Computed values

Task: estimate the r2SCAN meta-GGA result for YIn3O3 in P-3m1 (no spin).
Answer: volume per atom 19.7 Å³ per atom